At the r²SCAN level, the Tb-Pd-Ga compound TbPdGa (No. 62) shows an average volume per atom of 20 Å3/atom.
At the r²SCAN level, the Zr-Fe-Ir compound Zr2Fe3Ir (No. 166) shows a mass per unit volume of 9.68 g cm⁻³, a formation energy with respect to competing phases of -3 meV/atom, a cohesive energy of 5.84 eV atom⁻¹ and a N(E_F) of 0.68 per eV per atom.
At the r²SCAN level, CrCu63 (Fm-3m) shows a mass per unit volume of 9.15 g cm⁻³, a formation energy with respect to competing phases of 10 meV/atom, a cohesive energy of 3.88 eV atom⁻¹ and a N(E_F) of 0.25 per eV per atom.
According to r²SCAN, Mo3S3Cl (No. 148) has an average volume per atom of 20 Å3/atom.
According to r2SCAN+U, the copper magnesium titanium oxide Cu16Mg7TiO32 (No. 5) (remark: the magnetic order is undecided) has a largest atomic magnetic moment of 0.66 μ_B, a μ_0M of 0.04 T and a magnetic energy difference ΔE = E_other − E_FM (lowest-energy other order) of 0.0 meV per magnetic atom.
At the r²SCAN level, the Ca8Mg8ZrO32As7F8 (100) surface (No. 5) shows a surface energy of 1.1 J/m².
According to HSE06, CaAs2O6 (No. 162) has an average volume per atom of 11 Å3/atom.
According to derived from HSE06, and from the study of self-trapping (r2SCAN+rVV10, with the carrier's self-interaction removed), with any spin-orbit correction, LaSeS5 (No. 1) has a calculated separation of the self-trapped hole level from the CBM (any SOC correction included in the gap) of 0.62 eV.
At the r2SCAN+rVV10 level, the copper cadmium aluminum telluride CuCdAlTe3 (No. 122) shows a modulus of elasticity in shear of 21 GPa and a Young's modulus of elasticity of 55 GPa.
At the HSE06 level, the yttrium scandium gallium oxide Y2ScGa3O9 (No. 185) shows a calculated E_gap of 4.8 eV.
At the r2SCAN+rVV10 level, Mo3CoSb4O4F36 (No. 1) (remark: the magnetic order is undecided) shows a total magnetic moment per atom of 0.1 Bohr magnetons per atom.
According to r²SCAN, the calcium indium oxide Ca3In2O6 (No. 26) has a ΔE_f of -2.6 eV atom⁻¹.
According to r²SCAN, SnHg2SiP4 (No. 82) has a mass per unit volume of 6.00 g cm⁻³, a formation energy with respect to competing phases of 16 meV/atom and a cohesive energy of 2.86 eV atom⁻¹.
At the r2SCAN+rVV10 level, the AlAgSiSe4 (105) surface (No. 82) shows a surface energy of 0.5 J/m².
At the r2SCAN+D4 level, the niobium telluride NbTe5 (No. 63) shows an exfoliation energy normalised by in-plane area of 13.8 meV Å⁻² and an exfoliation energy per unit area without the van der Waals term of 3.52 meV Å⁻².
According to r²SCAN, the (131) facet of scandium bismuth telluride Sc3Bi2Te (No. 12) has a r2SCAN-calculated energy of nondissociative adsorption of H2O of -0.86 eV.